Computed values

bare monoclinic HfO2(-111), one impact of a neutral 50 eV Ne atom, incident along the normal, aimed at a point 0.1 Å from the highest Hf atom, on a line that passes 1.69 Å from O at the top and 0.10 Å from Hf 0.9 Å below the top, slab at 0 K / r2SCAN molecular dynamics (remark: the pseudopotentials make the closest collision's repulsion too high; the total energy wasn't well conserved; one trajectory, not a mean) / maximum recoil energy of any O target atom: 2.05 eV / maximum recoil energy of any Hf target atom: 16.45 eV
non-crystalline SiO2 with F, in reconstructed form, one impact of a neutral 15 eV Ar atom, incident along the normal, aimed at a point 0.1 Å from the highest atom, which is F, on a line that passes 0.10 Å from F 0.8 Å above the top and 1.02 Å from Si 0.4 Å below the top, slab at 0 K / r2SCAN molecular dynamics (remark: the total energy wasn't well conserved; one trajectory, not a mean; a learned potential made the glass) / maximum recoil energy of any O target atom: 1.39 eV / maximum recoil energy of any Si target atom: 2.43 eV / maximum recoil energy of any F target atom: 7.05 eV